DFT results

When GeSiSn₂ (space group #160) is calculated with PBEsol, the incompressibility is 55 GPa.
When AlGa₂Ta (space group #139) is calculated with HSE06, the lowest zone-center optical phonon frequency (negative if imaginary) is 123.0 cm⁻¹.
When S₄SnZr (space group #156) (m/n superlattice, m = 1, n = 1) is calculated with rev-vdW-DF2, the largest normal-mode wavenumber at the simulation cell's Brillouin-zone center is 345.9 cm⁻¹.
We ran PET-OMat-S (machine-learned potential) on Cd₆S₇Zn (space group #160) and found that its lowest zone-center optical phonon frequency (negative if imaginary) is 23.48 cm⁻¹.
When Ga₂IrSc (space group #63) is calculated with PBEsol (remark: without LO-TO splitting), the top zone-centre optical mode is 235 cm⁻¹.
When MgZnO2 (space group P-3m1) (at 10 GPa) is calculated with r2SCAN, the ΔV/V is -4.879 %.
We ran PET-OMat-S+D3(BJ) (machine-learned potential) on LaScSe₃ (space group #62) and found that its modulus of rigidity (Hill average) is 29.99 GPa, its VRH Young's modulus is 77.83 GPa, its Voigt-Reuss-Hill Poisson ratio ν_VRH is 0.297, its aggregate compressional wave velocity VP is 4.318 km s⁻¹, its polycrystalline shear wave velocity is 2.318 km s⁻¹ and its θD from the mean sound velocity is 263.4 K.
We ran r²SCAN+SOC on Ag₅Ni (space group #65) ((001)-plane biaxial strain: +1.5%, cell clamped out of plane) and found that its near-Fermi-level density of states (DOS, window half-width ≈ 0.2 eV) is 0.365 states/eV per atom.
When AlCNbZr (space group #164) is calculated with r2SCAN, the density ρ is 5.813 g cm⁻³, the nearest-neighbor distance averaged over all atoms is 2.403 angstrom, the unit-cell parameter a is 3.217 angstrom, the c is 14.23 angstrom and the minimum pair distance r_min around Al sites is 2.902 angstrom.
When C₅Nb₂TiW₂ (space group #156) is calculated with PBEsol, the lowest zone-center optical phonon frequency (negative if imaginary) is 51.63 cm⁻¹.
When SnCd4Se5 (space group I-4) is calculated with HSE06, the calculated bandgap energy is 1.90 eV.
When F₄PTl (space group #5) is calculated with r2SCAN, the formation energy from the elements is -2.26 eV atom⁻¹.